Simulation summary

formula	space group	method	remark	result
InV2O5	Cmcm	Boltzmann equation in r²SCAN	without scattering by electrons or spins; metallic, and in good metals electrons carry most of the heat; the lattice part leaves out scattering by electrons, so may be too high	max-to-min anisotropy ratio of the phonon thermal conductivity at 300 K from r²SCAN BTE calculations 1.38; lowest principal lattice thermal conductivity at 300 K from the phonon Boltzmann equation with r2SCAN force constants 3.77 W/(m·K); average lattice thermal conductivity at 300 K from the Boltzmann transport equation with r2SCAN 4.45 W/(m·K); average lattice thermal conductivity at 300 K for a grain size of 50 nm (r2SCAN) 2.8 W/(m·K)
HfSbTe	Immm, No. 71	Boltzmann equation in r²SCAN	without scattering by electrons; metallic, and in good metals electrons carry most of the heat; the lattice part leaves out scattering by electrons, so may be too high	max-to-min anisotropy ratio of the phonon thermal conductivity at 300 K from r²SCAN BTE calculations 1.56; lowest principal lattice thermal conductivity at 300 K from the phonon Boltzmann equation with r2SCAN force constants 8.24 W/(m·K); average lattice thermal conductivity at 300 K from the Boltzmann transport equation with r2SCAN 9.96 W/(m·K)
chalcopyrite CdSiAs2	I-42d	Boltzmann equation in r²SCAN+rVV10	-	max-to-min anisotropy ratio of the phonon thermal conductivity at 300 K from r²SCAN BTE calculations 1.12; lowest principal lattice thermal conductivity at 300 K from the phonon Boltzmann equation with r2SCAN force constants 6.88 W/(m·K); r2SCAN+vdW average phonon linewidth-to-frequency ratio at 300 K 1.0 %; average lattice thermal conductivity at 300 K from the Boltzmann transport equation with r2SCAN 7.42 W/(m·K)
AgAlTe2	I-42d, No. 122	Boltzmann equation in r²SCAN+rVV10	-	max-to-min anisotropy ratio of the phonon thermal conductivity at 300 K from r²SCAN BTE calculations 1.11; lowest principal lattice thermal conductivity at 300 K from the phonon Boltzmann equation with r2SCAN force constants 1.43 W/(m·K); r2SCAN+vdW average phonon linewidth-to-frequency ratio at 300 K 2.7 %; average lattice thermal conductivity at 300 K from the Boltzmann transport equation with r2SCAN 1.53 W/(m·K)
Mg2HgS3	Fdd2	Boltzmann equation in r²SCAN+rVV10	-	max-to-min anisotropy ratio of the phonon thermal conductivity at 300 K from r²SCAN BTE calculations 1.06; lowest principal lattice thermal conductivity at 300 K from the phonon Boltzmann equation with r2SCAN force constants 1.60 W/(m·K); r2SCAN BTE mode-averaged phonon linewidth normalized by frequency at 300 K 2.47 %; average lattice thermal conductivity at 300 K from the Boltzmann transport equation with r2SCAN 1.65 W/(m·K)
Mg3SSe2	Cc, No. 9	Boltzmann equation in r²SCAN	-	max-to-min anisotropy ratio of the phonon thermal conductivity at 300 K from r²SCAN BTE calculations 1.22; lattice thermal conductivity along the least conductive direction at 300 K (r2SCAN) 11.59 W/(m·K); r2SCAN BTE mode-averaged phonon linewidth normalized by frequency at 300 K 0.75 %; average lattice thermal conductivity at 300 K from the Boltzmann transport equation with r2SCAN 12.84 W/(m·K)
AgGaS4Zn2	I-42m, No. 121	Boltzmann equation in r²SCAN	-	max-to-min anisotropy ratio of the phonon thermal conductivity at 300 K from r²SCAN BTE calculations 1.17; lowest principal lattice thermal conductivity at 300 K from the phonon Boltzmann equation with r2SCAN force constants 4.34 W/(m·K); mean phonon Γ/ω (r2SCAN, 300 K) 1.7 %; average lattice thermal conductivity at 300 K from the Boltzmann transport equation with r2SCAN 4.83 W/(m·K)
FeMn2O6Ta	R3, No. 146	Boltzmann equation in r²SCAN	without scattering by spins	max-to-min anisotropy ratio of the phonon thermal conductivity at 300 K from r²SCAN BTE calculations 1.03; lowest principal lattice thermal conductivity at 300 K from the phonon Boltzmann equation with r2SCAN force constants 4.26 W/(m·K); average lattice thermal conductivity at 300 K from the Boltzmann transport equation with r2SCAN 4.29 W/(m·K)